Computed values

| crystal | symmetry | method | remark | result |
|---|---|---|---|---|
| Ni₂GeO₆ | #12 | rVV10 | - | orientationally averaged effective hole mass (harmonic average) 2.466 m₀; Voigt–Reuss–Hill shear modulus 45.37 GPa; VRH Young's modulus 114.2 GPa; Voigt-Reuss-Hill Poisson ratio ν_VRH 0.259 |
| NaLi3Te2 | P-4m2 | DFT (PBEsol) | - | orientationally averaged effective hole mass (harmonic average) 0.527 m₀; Voigt–Reuss–Hill shear modulus 13.74 GPa; VRH Young's modulus 34.86 GPa; elastic stiffness constant C11 45.44 GPa; elastic stiffness constant C12 13.62 GPa |
| Mg₂Zn₂Se₃Te | #8 | HSEsol | doubtful | orientationally averaged effective hole mass (harmonic average) 0.328 m₀ |
| Fr₂CdH₄ | #139 | r2SCAN meta-GGA | doubtful | orientationally averaged effective hole mass (harmonic average) 1.389 m₀ |
| NaTlS | #129 | r²SCAN+rVV10 | doubtful | orientationally averaged effective hole mass (harmonic average) 1.555 m₀ |
| LaAuS3 | P21/m | r2SCAN meta-GGA | doubtful | orientationally averaged effective hole mass (harmonic average) 1.481 m₀ |
| RbAgF2 | R-3m | vdW-DF2 | - | orientationally averaged effective hole mass (harmonic average) 4.913 m₀; Voigt–Reuss–Hill shear modulus 4.11 GPa; VRH Young's modulus 11.68 GPa; elastic stiffness constant C11 23.41 GPa; elastic stiffness constant C12 17.80 GPa |
| LuAlBr2Cl4 | P1 | rVV10 | doubtful | orientationally averaged effective hole mass (harmonic average) 1.608 m₀ |
| Ag₆TaNbS₈ | #115 | BLYP | - | orientationally averaged effective hole mass (harmonic average) 0.917 m₀ |
| ZrW2O8 | C2/m | rVV10 | doubtful | orientationally averaged effective hole mass (harmonic average) 2.894 m₀ |
| Mg₂SiTeSe₃ | #8 | r2SCAN meta-GGA | - | orientationally averaged effective hole mass (harmonic average) 0.991 m₀; highest Gamma-point phonon wavenumber of the calculated cell 422.3 cm-1; formation energy referenced to the I4̄2m phases of Mg₂SiSe₄ and Mg₂SiTe₄ 8.751 meV atom⁻¹ |
| BaSr₄Te₅ | #12 | r2SCAN meta-GGA | - | orientationally averaged effective hole mass (harmonic average) 0.394 m₀; Voigt–Reuss–Hill shear modulus 21.24 GPa; VRH Young's modulus 52.71 GPa; highest Gamma-point phonon wavenumber of the calculated cell 133.8 cm-1; Voigt-Reuss-Hill Poisson ratio ν_VRH 0.241; longitudinal wave velocity of the polycrystalline aggregate 3.600 km/s |
| Ge₇S₂SeTe₄ | #160 | DFT (PBEsol) | doubtful: the gap is so narrow that the bands may be inverted | orientationally averaged effective hole mass (harmonic average) 0.569 m₀ |
| CaC₄Se₄ | #141 | DFT-LDA | doubtful | orientationally averaged effective hole mass (harmonic average) 1.275 m₀ |
| Cd₂Mg₅O₇ | #160 | r2SCAN meta-GGA | - | orientationally averaged effective hole mass (harmonic average) 1.305 m₀; Voigt–Reuss–Hill shear modulus 36.34 GPa; VRH Young's modulus 98.73 GPa; elastic stiffness constant C11 175.1 GPa; elastic stiffness constant C12 82.53 GPa |
| Cd₂HgZnS₄ | #156 | GLLB-SC | - | orientationally averaged effective hole mass (harmonic average) 0.372 m₀ |
| CsRbHgGeSe₄ | #23 | r2SCAN meta-GGA | - | orientationally averaged effective hole mass (harmonic average) 0.719 m₀; highest Gamma-point phonon wavenumber of the calculated cell 267.6 cm-1; formation energy referenced to the I4̄2m phases of Rb₂HgGeSe₄ and Cs₂HgGeSe₄ 2.351 meV atom⁻¹ |
| Fr₃OI | #194 | HLE17 | doubtful | orientationally averaged effective hole mass (harmonic average) 4.033 m₀ |
| CsRb2At3 | P-3m1 | rSCAN | - | orientationally averaged effective hole mass (harmonic average) 1.043 m₀ |
| In₂B₂O₄SeS | #8 | AK13 | - | orientationally averaged effective hole mass (harmonic average) 2.314 m₀ |
| Mg₃AsBr₃ | #6 | r²SCAN+D3(BJ) | doubtful | orientationally averaged effective hole mass (harmonic average) 0.562 m₀ |
| CdHgZn2S4 | P-42m | vdW-DF-cx | - | orientationally averaged effective hole mass (harmonic average) 0.266 m₀ |
| RbMgInBr6 | P312 | r2SCAN meta-GGA | doubtful | orientationally averaged effective hole mass (harmonic average) 1.688 m₀ |
| Ba₄AsSe₂I | #10 | DFT (PBEsol) | doubtful: the gap is so narrow that the bands may be inverted | orientationally averaged effective hole mass (harmonic average) 0.379 m₀ |